formula  symmetry  system  theory  mean electron effective mass [m_e]
Mg3Al2N4  C2/c  +2% isotropic strain within the (100) plane  PBE  0.25